Calculated properties

compound; system; method; remark; net Sc GPC at 100 °C [atoms/nm²]; net Sc GPC at 200 °C [atoms/nm²]; net Sc GPC at 300 °C [atoms/nm²]
sequential thermal exposure of Sc/Si-terminated ScSi(010) (axes c < a < b) to ScBr3 and then SiH2Cl2 for ScSi ALD; doses: 10 Pa for 2 s then 100 Pa for 10 s, with 5 s purges; a mean-field microkinetic model on rev-vdW-DF2 (worse than guessing on published processes); "this model missed its lab check; the model has no silicide that is richer in Si; some by-products' volatility is assumed; no growth of ScSi; that may be false, as this functional puts deposition too far uphill; growth may be false, as a reactant would probably just condense"; 0.00; 0.00; 0.00